NiCoS$_{2}$ [No. 115]
functional: DFT-LDA
density of states within about 0.4 eV of the Fermi level: 1.052 states/eV per atom
largest spin moment on one atom: 0.000 μB

HfIrCuAl [No. 44]
functional: N12
density of states within about 0.4 eV of the Fermi level: 0.581 states/eV per atom

Nb$_{4}$TaTi$_{3}$Si$_{4}$ [No. 12]
functional: r2SCAN meta-GGA
density of states within about 0.4 eV of the Fermi level: 0.566 states/eV per atom
highest zone-centre vibration of the computed cell: 423.3 cm⁻¹

YAg$_{2}$GaSi [No. 63]
functional: HSEsol
density of states within about 0.4 eV of the Fermi level: 0.276 states/eV per atom
energy of mixing from YAg2Si2 and YAg2Ga2 in the I4/mmm structure: -6.223 meV/atom

Zr$_{3}$V$_{3}$C$_{5}$N [No. 123], in the unit cell of Ti$_{3}$V$_{3}$C$_{5}$N
functional: r²SCAN+D3(BJ)
density of states within about 0.4 eV of the Fermi level: 0.417 states/eV per atom

cubic MgTi$_{2}$O$_{4}$
functional: DFT-LDA
density of states within about 0.4 eV of the Fermi level: 0.566 states/eV per atom

Sr$_{4}$MnPdO$_{6}$ [No. 12]
functional: GAM
density of states within about 0.4 eV of the Fermi level: 0.169 states/eV per atom
spin polarisation near the Fermi level: -26.34 %
largest spin moment on one atom: 4.009 μB

TiSi$_{4}$TaC$_{6}$ [No. 156], +2.4% biaxial strain parallel to (10-10)
functional: DFT (PBEsol)
remark: doubtful: the average over energy may be far from the value at the Fermi level itself, and can even change the other way
density of states within about 0.4 eV of the Fermi level: 0.189 states/eV per atom

ZrNbN$_{2}$ [No. 123]
functional: TM
density of states within about 0.4 eV of the Fermi level: 0.447 states/eV per atom

MnPt [No. 51]
functional: AM05
density of states within about 0.4 eV of the Fermi level: 0.563 states/eV per atom
largest spin moment on one atom: 3.707 μB
experiment: MnPt (ordered): ordered moment 4.3 μB (for Mn, neutron diffraction)

Nb$_{3}$MoS$_{8}$ [No. 160], ε$_{biax}$ = +3% in the (0001) plane, all other strains zero
functional: vdW-DF-cx
density of states within about 0.4 eV of the Fermi level: 0.722 states/eV per atom

Rb$_{2}$FeIr$_{3}$As$_{4}$ [No. 21]
functional: DFT (PBEsol)
density of states within about 0.4 eV of the Fermi level: 0.265 states/eV per atom
shear modulus (Hill average): 35.58 GPa
Young's modulus (Hill average): 87.95 GPa
highest zone-centre vibration of the computed cell: 294.1 cm⁻¹
Poisson's ratio (Hill average): 0.236
longitudinal speed of sound in a polycrystal: 3.491 km/s